revPBE+D3(BJ) run on cubic cadmium sulfide [F-43m, no. 216] finished: GH = 13.74 GPa, VRH-averaged elastic modulus E = 38.29 GPa, C11 = 69.03 GPa, C12 = 55.17 GPa, C44 = 21.68 GPa [expt.: CdS (hexagonal, P63mc): shear modulus = 15 GPa (293 K, polycrystal average from single-crystal data), Young's modulus = 42 GPa (293 K, polycrystal average from single-crystal data)]
SevenNet-0 (machine-learned potential) run on Pt2Co2GeSi3 [Pm, no. 6] finished: GH = 42.79 GPa, VRH-averaged elastic modulus E = 118.0 GPa
DFT (PBE) run on ordered Sc0.8Al0.2N [C2/m, no. 12] finished: GH = 147.6 GPa, VRH-averaged elastic modulus E = 356.3 GPa, VRH Poisson's ratio = 0.207, longitudinal sound speed in the polycrystalline material = 9.765 km/s, vt (polycrystal) = 5.934 km/s
MACE-MPA-0 (machine-learned potential) run on sodium cadmium tin oxide Na2CdSnO4 [P-6m2, no. 187] finished: GH = 22.45 GPa, VRH-averaged elastic modulus E = 60.29 GPa, C11 = 112.7 GPa, C12 = 89.27 GPa, C13 = 31.23 GPa, C33 = 80.26 GPa
PET-OMat-S (machine-learned potential) run on BaCa2Sb2 [P-3m1] finished: GH = 16.81 GPa, VRH-averaged elastic modulus E = 42.40 GPa, C11 = 52.38 GPa, C12 = 23.35 GPa, C13 = 19.37 GPa, C33 = 40.67 GPa
PET-MAD-S 1.6+D3(BJ) (machine-learned potential) run on Ga4P2AsSb [I-4, no. 82] finished: GH = 42.49 GPa, VRH-averaged elastic modulus E = 105.6 GPa, C11 = 106.9 GPa, C12 = 48.86 GPa, C13 = 49.21 GPa, C33 = 106.1 GPa
SevenNet-0 (machine-learned potential) run on Na6BiSbO8 [P2, no. 3] finished: GH = 36.74 GPa, VRH-averaged elastic modulus E = 92.37 GPa
r²SCAN+rVV10 run on hafnium niobium oxide Hf3NbO8 [Pm-3m, no. 221] finished: GH = 121.4 GPa, VRH-averaged elastic modulus E = 318.9 GPa, C11 = 582.7 GPa, C12 = 135.2 GPa, C44 = 78.64 GPa, VRH Poisson's ratio = 0.313